* W2Nb2S5Te3 [P3m1], vanadium-for-Nb substitution (site 2 of 2), sublattice concentration 1/6: r²SCAN+D3(BJ) density of states within about 0.4 eV of the Fermi energy 0.269 states/eV per atom, highest spin magnetic moment among all atomic sites 1.439 μ_B
* Mg2PbSnSe4 [Pmm2], neutral Pb-on-Sn antisite, 32-atom cell, from the pure elements: rVV10 (remark: doubtful: it includes the strain energy of another functional's geometry) ΔE_f -0.2 eV
* Fe4La2AsPN2 [Amm2]: GGA-PBEsol (remark: doubtful: it relaxed to a cell whose proportions differ from the given one's by over 8%) formation energy per atom -0.9 eV per atom
* mitrofanovite Pt3Te4: r²SCAN density of states within about 0.4 eV of the Fermi energy 0.318 states/eV per atom
* AgCu3Zr2Si4 [C222]: PET-OMAD-S (machine-learned potential) atomic volume 15 Å³/atom
* TiSrF6 [Fm-3m], vanadium-for-Ti substitution, sublattice concentration 1/4: r²SCAN net spin magnetization integrated over the cell 1 μ_B, highest spin magnetic moment among all atomic sites 0.998 μ_B
* ZnHgSe2 [I-42d], Bi-for-Hg substitution, sublattice concentration 1/10: r²SCAN substitution energy E_sub 1.3 eV
* AgCu3 [P4/mmm], neutral Ag vacancy, 32-atom cell: r²SCAN average displacement of first-nearest-neighbor atoms away from the defect site -0.065 Å, maximum atomic displacement in the host lattice 0.174 Å